Computed values

Within r2SCAN+rVV10, monoclinic (P21/c) ZrO2 with Ti on 25% of the cation sites (stress-free, one quasi-random Zr24Ti8O64 cell) (remark: not checked against measurements) is found to have a theoretical band gap E_g (counting any defect levels) of 3.16 eV.
H_i defect in amorphous In-Ga-Zn oxide, cation ratio In:Ga:Zn = 1:1:2 (structure 8, 162 atoms per cell, E_F = E_C, μ = ½E(H₂)) was studied in HSE06 (remark: a learned potential made the glass; the activation energy is too high, to judge by measurements), where its sum of the lowest formation energy and the long-range migration barrier, charge +1 equals 0.27 eV.
Within r2SCAN+rVV10, a surface Ir atom (bonded to 9 Ir, and to I of the adsorbate; level with the adsorbate-free surface's top heavy atom; one of 3 alike) beside intact adsorbed HfI4 on bare Ir(111) (coverage 0.98 per nm²) (remark: partly dissociated, with a bond stretched by over 18%; at best metastable, as a reacted form is lower) is found to have a shortest Ir-Ir bond distance of 2.65 Å, a longest Ir-Ir bond distance of 2.79 Å and an Ir–I(ads) bond length of 2.81 Å.
Within r2SCAN-D4//PBE0-D3(BJ), the gas-phase reaction PtCl → Pt + Cl (remark: not checked against measurements; spin-orbit coupling is treated only roughly; a ground state's spin is unsure; the program warned about an electronic state) is found to have a bond strength as the dissociation enthalpy at T = 298 K of 317.5 kJ/mol.
Within RPBE//r2SCAN+rVV10, the etch step (*Ge)GeF3 + HF(g) + H2O(g) → *GeH + GeF4(g) + H2O(g) (HF breaking the last Ge-Ge back bond, with H2O as the proton's relay; once the site has reacted with 2 HF) on (100)-(2×1) Si₀.₅Ge₀.₅ with one H on each dimer atom (1.22 nm² surface cell) (remark: r2SCAN+rVV10 missed its lab check on barriers; one random arrangement of the alloy) is found to have an intrinsic barrier from the adsorbed state of 2.38 eV, a transition-state energy vs. reactants at infinite separation of 2.07 eV and a reverse barrier height referenced to the adsorbed products of 0.88 eV.
Within HSE06, the point defect O_C in carbon (C) in Fd3̄m, cubic (charge -1, spin 1/2, about Cs symmetry, nucleus: C with 3 C at 1.47 to 1.49 Å, with the most spin) is found to have a ¹³C hyperfine tensor eigenvalue with the smallest absolute value of 103 MHz, a principal ¹³C hyperfine coupling constant of intermediate magnitude of 103 MHz, an A(¹³C) principal value (largest in magnitude) of 298 MHz and a core spin-polarisation contribution to the ¹³C Fermi contact term of -77.5 MHz.
Within r2SCAN-D4//ωB97X-D3(BJ), the gas-phase dissociation SiMe2(OSiMe3)2 → CH3Si(O)(CH3)OSi(CH3)3 + SiMe3 (parent molecule: octamethyltrisiloxane) (remark: not checked against measurements) is found to have a D_0 of 5.58 eV.
Within ωB97M-V//ωB97X-D3(BJ), the SbF₂⁺ + H + 2e⁻ channel in electron ionization of gaseous SbHF₂ (remark: not checked against measurements) is found to have a thermodynamic threshold (T = 0 K) of 11.32 eV.